Calculated properties

GaPt4SnY4 (P4/m, #83) was studied in PET-OMAD-S (machine-learned potential) (remark: doubtful: the cell and its end members may not have kept one structure), where its energy of mixing from Y2Pt2Sn and Y2Pt2Ga in the P4/mbm structure equals 2.145 meV/atom.